Computed values

r2SCAN+rVV10 run on suspended 6-cation-layer-thick TiO₂ membrane cut parallel to the (101) plane of anatase (I41/amd), (2×1) slab cell, clean, 2 Nd-for-Ti substitution and 1 V_O per 39 Å² surface unit cell, dopants in the surface cation plane (remark: this method missed its lab check) finished: segregation energy relative to the film midplane, with E_seg < 0 meaning segregation is favourable = -0.263 eV per Nd
r2SCAN+rVV10 run on unsupported 6-cation-layer ZrO₂ (1̄11) slab cleaved from the monoclinic P21/c phase, neodymium doping in the second cation plane, 2 Nd in place of Zr plus 1 O vacancy per 44 Å², bare surfaces (remark: this method missed its lab check; includes a move of the O vacancy to the surface) finished: segregation energy relative to the film midplane, with E_seg < 0 meaning segregation is favourable = -0.456 eV per Nd
r2SCAN on r2SCAN+rVV10 geometries run on unsupported (101) nanosheet comprising 6 cationic layers of t-Hf₀.₅Zr₀.₅O₂ (P42/nmc), indexed with a 3.6 × 3.6 × 5.2 Å unit cell, Hf and Zr alternating plane by plane, unpassivated faces, 2 Nd at Hf sites plus 1 vacant O site per 45 Å² cell, dopants in the outermost cation layer (remark: the same calculation in r2SCAN+rVV10 missed its lab check; the doped film is only metastable; includes the doped film's leaving its phase with the dopants in the middle) finished: segregation energy relative to the film midplane, with E_seg < 0 meaning segregation is favourable = -0.503 eV per Nd